[r2SCAN+rVV10] YInSn2Cl8 (No. 2): E_form = -1.63 eV/atom
[r²SCAN] Ti4FeRu3 (No. 47): average volume of titanium atoms by Bader partitioning = 9.3 Å³, average volume of iron atoms by Bader partitioning = 16.1 Å³, average volume of ruthenium atoms by Bader partitioning = 19.8 Å³
[r²SCAN] Si (P2221): elastic constant C11 = 158 GPa, elastic constant C12 = 56.9 GPa, elastic constant C13 = 57.9 GPa, elastic constant C22 = 166 GPa, elastic constant C23 = 54.4 GPa, elastic constant C33 = 148 GPa
[r²SCAN] Pt5Cu3 (No. 65): average volume of platinum atoms by Bader partitioning = 16.3 Å³, average volume of copper atoms by Bader partitioning = 10.1 Å³
[r²SCAN] YBe3As3 (No. 148): E_form = -0.66 eV/atom
[r2SCAN+rVV10] Y8CTe3S3 (R-3m): optical dielectric constant (real part, 633 nm) = 2.6, Im(ε) at 633 nm = 8.2
[r2SCAN+rVV10] Cs2LaCeS4 (No. 164): Ce 4f PDOS per atom integrated over occupied states = 1.2, DOS-weighted average of E − E_VBM over occupied Ce 4f states = -0.31 eV, S 3p PDOS per atom integrated over occupied states = 4.9, DOS-weighted average of E − E_VBM over occupied S 3p states = -2.94 eV
[r²SCAN] RuPt4 (No. 166): ε2^inter(0.5 eV) = 216, ε2^inter(0.75 eV) = 126, ε2^inter(1 eV) = 87, ε2^inter(1.25 eV) = 47, ε2^inter(1.5 eV) = 33, ε2^inter(2 eV) = 25
[r²SCAN] PuFeAl (No. 12): Pu local moment = 4.39 Bohr magnetons, Fe local moment = -2.09 Bohr magnetons, Al local moment = -0.03 Bohr magnetons
[r2SCAN with spin–orbit coupling] NZP-type RbZr2(AsO4)3: r2SCAN band gap with spin-orbit coupling = 5.22 eV
[r²SCAN] LaPdAl11 (No. 12): Al 3p PDOS per atom integrated over occupied states = 2.1, occupied Al 3p band centre relative to EF = -4.25 eV
[r2SCAN shifted to the HSE06 gap] NaLi2BP2O8 (No. 2): energy at which direct absorption first reaches 1 per micrometre = 8.55 eV, computed onset energy in excess of the band gap Eg = 0.62 eV, energy at which direct absorption first reaches 10 per micrometre = 9.57 eV, direct absorption coefficient at 589 nm = 0.00 per μm, maximum theoretical PV efficiency for a 0.5-micrometer-thick absorber (direct absorption only) = 0.0 %